LAK on r2SCAN geometries gives a Zn atom (bonded to 4 O; to 5 O without the defect; 2.60 Å from the defect) at an O vacancy holding two H (charge 0; as two H on metals; the missing O was bonded to 4 In; nearest metals In at 2.1 Å, In at 2.2 Å, In at 2.5 Å, In at 2.5 Å and Ga at 3.6 Å) in amorphous oxide with a metal composition of In:Ga:Zn = 3:1:2 (remark: such values missed their lab check; a learned potential made the glass) a ⁶⁷Zn NQCC (C_Q) of -25.4 MHz.
r2SCAN meta-GGA predicts that a Zn atom (bonded to 4 O; 3.20 Å from the defect) at interstitial H (charge -1; as H on metal; nearest metals Zn at 1.6 Å, Zn at 1.8 Å, Ga at 2.9 Å, Zn at 3.2 Å and Zn at 3.3 Å) in amorphous gallium-zinc oxide (1:1 Ga:Zn) (remark: such values missed their lab check; a learned potential made the glass; usually not the lowest form at this charge) has a ⁶⁷Zn NQCC (C_Q) of 17.9 MHz and an asymmetry η_Q of the quadrupole coupling tensor of 0.53.
r2SCAN meta-GGA gives a Zn atom (bonded to 5 O; 2.30 Å from the defect) at interstitial H (charge -1; as a hydroxyl; nearest metals Zn at 2.3 Å, In at 2.6 Å, Ga at 2.8 Å, In at 2.9 Å and Zn at 3.0 Å) in amorphous oxide with a metal composition of In:Ga:Zn = 5:1:3 (remark: such values missed their lab check; a learned potential made the glass; it may ionize in a larger cell; metals trap two of the electrons, and in HSE06 such forms are almost never as stable as charge +1) a ⁶⁷Zn NQCC (C_Q) of -11.5 MHz and an asymmetry η_Q of the quadrupole coupling tensor of 0.17.
r2SCAN meta-GGA predicts that a Zn atom (bonded to 4 O; 2.95 Å from the defect) at interstitial H (charge -1; as H on metal; nearest metals Zn at 1.8 Å, In at 2.0 Å, In at 2.1 Å, Zn at 2.9 Å and Zn at 2.9 Å) in amorphous indium-zinc oxide (1:2 In:Zn) (remark: such values missed their lab check; a learned potential made the glass; usually not the lowest form at this charge; includes a lasting rearrangement of the glass; the sign means little, as η is near 1) has a ⁶⁷Zn NQCC (C_Q) of 25.5 MHz and an asymmetry η_Q of the quadrupole coupling tensor of 0.98.
LAK on r2SCAN geometries predicts that a Zn atom (bonded to 4 O; 3.68 Å from the defect) at an O vacancy holding two H (charge +2; as one H on metal and a hydroxyl; the missing O was bonded to 1 Ga and 3 Zn; nearest metals Ga at 1.7 Å, Zn at 2.1 Å, Zn at 2.3 Å, Zn at 2.9 Å and Ga at 3.4 Å) in amorphous gallium-zinc oxide (1:2 Ga:Zn) (remark: such values missed their lab check; a learned potential made the glass) has a ⁶⁷Zn NQCC (C_Q) of 30.2 MHz.
LAK on r2SCAN geometries predicts that a Zn atom (neighbours O at 1.94, 2.02, 2.03 and 2.15 Å; nearest metal Zn at 2.84 Å; 2.38 Å from the defect) at interstitial H (charge +1; as a hydroxyl; nearest metals Zn at 2.2 Å, Zn at 2.4 Å, Zn at 2.6 Å, Zn at 2.7 Å and In at 2.8 Å) in amorphous In-Zn oxide (In:Zn = 1:5) (remark: such values missed their lab check; a learned potential made the glass) has a ⁶⁷Zn NQCC (C_Q) of 19.1 MHz and an asymmetry η_Q of the quadrupole coupling tensor of 0.42.
r2SCAN with semicore states predicts that a Zn atom (bonded to 4 O at 1.94 to 2.05 Å) (the higher in coupling of 2 such) in amorphous gallium-zinc oxide (1:5 Ga:Zn) (non-defective cell, melt-quench realization 6) (remark: such values missed their lab check; a learned potential made the glass; the sign means little, as η is near 1) has a ⁶⁷Zn NQCC (C_Q) of 22.3 MHz.
LAK on r2SCAN geometries predicts that a Zn atom (neighbours O at 1.80, 1.86 and 2.05 Å; nearest metal Zn at 3.01 Å; 2.32 Å from the defect) at an O vacancy (charge +2; the missing O was bonded to 1 In and 3 Zn; nearest metals Zn at 2.3 Å, Zn at 2.3 Å, Zn at 2.5 Å, In at 2.5 Å and Zn at 3.1 Å) in amorphous In-Zn oxide (In:Zn = 1:3) (remark: such values missed their lab check; a learned potential made the glass; includes a lasting rearrangement of the glass; the sign means little, as η is near 1) has a ⁶⁷Zn NQCC (C_Q) of 50.3 MHz and an asymmetry η_Q of the quadrupole coupling tensor of 0.91.
r2SCAN meta-GGA gives a Zn atom (bonded to 4 O; 1.88 Å from the defect) at an O vacancy (charge +2; the missing O was bonded to 2 Ga and 1 Zn; nearest metals Zn at 1.9 Å, Ga at 2.5 Å, Ga at 2.8 Å, Ga at 2.8 Å and Ga at 3.2 Å) in amorphous Ga-Zn oxide (Ga:Zn = 2:1) (remark: such values missed their lab check; a learned potential made the glass) a ⁶⁷Zn NQCC (C_Q) of 8.0 MHz and an asymmetry η_Q of the quadrupole coupling tensor of 0.42.
LAK on r2SCAN geometries predicts that a Zn atom (bonded to 4 O; 3.32 Å from the defect) at an O vacancy (charge +2; the missing O was bonded to 3 In and 1 Zn; nearest metals In at 2.3 Å, In at 2.3 Å, In at 2.4 Å, Zn at 2.8 Å and Zn at 3.3 Å) in amorphous oxide with a metal composition of In:Ga:Zn = 2:1:3 (remark: such values missed their lab check; a learned potential made the glass) has a ⁶⁷Zn NQCC (C_Q) of 29.4 MHz.
LAK on r2SCAN geometries gives a Zn atom (bonded to 4 O; 3.46 Å from the defect) at an O vacancy (charge 0; the missing O was bonded to 1 Ga and 3 Zn; nearest metals Zn at 1.5 Å, Ga at 1.6 Å, Zn at 2.0 Å, Zn at 2.7 Å and Zn at 3.5 Å) in amorphous oxide with a metal composition of In:Ga:Zn = 1:3:6 (remark: such values missed their lab check; a learned potential made the glass) a ⁶⁷Zn NQCC (C_Q) of 14.1 MHz.
HSE06 on r2SCAN geometries predicts that a Zn atom (neighbours O at 1.95, 1.97 and 2.04 Å; H at 1.61 Å; nearest metal Zn at 2.80 Å; 1.61 Å from the defect) at an O vacancy holding two H (charge 0; as two H on metals; the missing O was bonded to 1 In and 2 Zn; nearest metals Zn at 1.9 Å, In at 2.1 Å, Zn at 2.1 Å, Zn at 2.8 Å and Zn at 3.0 Å) in amorphous In-Ga-Zn oxide (In:Ga:Zn = 5:1:6) (remark: such values missed their lab check; a learned potential made the glass; includes a lasting rearrangement of the glass; the sign means little, as η is near 1) has a ⁶⁷Zn NQCC (C_Q) of -16.1 MHz and an asymmetry η_Q of the quadrupole coupling tensor of 0.94.
r2SCAN meta-GGA predicts that a Zn atom (bonded to 4 O; 3.72 Å from the defect) at an O vacancy with one H 4.0 Å away (charge -1; as H on metal; the missing O was bonded to 2 In and 1 Ga; the metals nearest to the vacant site are Zn at 1.7 Å, In at 2.0 Å, In at 2.5 Å, Zn at 3.0 Å and Ga at 3.5 Å) in amorphous InGaZnO₄ generated with a cooling rate of 270 K/ps (remark: such values missed their lab check; a learned potential made the glass; it may ionize in a larger cell; metals trap two of the electrons, and in HSE06 such forms are almost never as stable as charge +1) has a ⁶⁷Zn NQCC (C_Q) of -19.4 MHz and an asymmetry η_Q of the quadrupole coupling tensor of 0.83.
r2SCAN with semicore states predicts that a Zn atom (bonded to 5 O at 1.98 to 2.30 Å) in amorphous In-Ga-Zn oxide (In:Ga:Zn = 3:2:1) (defect-free, quenched sample 5) (remark: such values missed their lab check; a learned potential made the glass) has a ⁶⁷Zn NQCC (C_Q) of 19.0 MHz.
r2SCAN with semicore states gives a Zn atom (bonded to 4 O at 1.97 to 2.12 Å) in amorphous indium-zinc oxide (2:1 In:Zn) (non-defective cell, melt-quench realization 8) (remark: such values missed their lab check; a learned potential made the glass) a ⁶⁷Zn NQCC (C_Q) of 10.7 MHz.
LAK on r2SCAN geometries predicts that a Zn atom (bonded to 4 O at 1.85 to 2.08 Å) in amorphous In-Ga-Zn oxide (In:Ga:Zn = 2:1:2) (defect-free, quenched sample 5) (remark: such values missed their lab check; a learned potential made the glass) has a ⁶⁷Zn NQCC (C_Q) of -30.3 MHz.
HSE06 on r2SCAN geometries gives a Zn atom (bonded to 4 O; 2.74 Å from the defect) at an O vacancy (charge +2; the missing O was bonded to 2 In and 2 Zn; nearest metals Zn at 2.4 Å, In at 2.5 Å, Zn at 2.7 Å, In at 2.8 Å and Zn at 2.9 Å) in amorphous indium-zinc oxide (1:1 In:Zn) (remark: such values missed their lab check; a learned potential made the glass) a ⁶⁷Zn NQCC (C_Q) of 29.0 MHz.
LAK on r2SCAN geometries predicts that a Zn atom (with a share of the trapped electrons; neighbours O at 1.95, 2.02 and 2.10 Å; nearest metal In at 2.69 Å; 1.61 Å from the defect) at an O vacancy (charge 0; the missing O was bonded to 2 In and 2 Zn; nearest metals Zn at 1.6 Å, In at 1.9 Å, In at 2.4 Å, Zn at 2.6 Å and Ga at 3.3 Å) in amorphous oxide with a metal composition of In:Ga:Zn = 1:1:2 (remark: such values missed their lab check; a learned potential made the glass; the sign means little, as η is near 1) has a ⁶⁷Zn NQCC (C_Q) of 14.7 MHz and an asymmetry η_Q of the quadrupole coupling tensor of 1.